First-principles data

A complex of substitutional Si on the Ga site and an O vacancy (SiGa–VO) in indium gallium zinc oxide in P2/m, No. 10 (ordered-cation model, ground-state structure for each q) was studied in HSE06 (remark: the pair may not be bound; not checked against measurements), where its change in formation energy at a hydrostatic volume change of -1.5% (charge +3, Fermi level at the valence band top) equals 142 meV, its change in formation energy at a hydrostatic volume change of +1.5% (charge +3, Fermi level at the valence band top) equals -157 meV, its change in formation energy at -2% biaxial strain in the (001) plane (charge +3, Fermi level at the valence band top) equals -583 meV, its change in formation energy at +2% biaxial strain in the (001) plane (charge +3, Fermi level at the valence band top) equals 362 meV, its change in formation energy at -1% strain under uniaxial stress along [100] (charge +3, Fermi level at the valence band top) equals -18 meV and its change in formation energy at +1% strain under uniaxial stress along [100] (charge +3, Fermi level at the valence band top) equals 12 meV.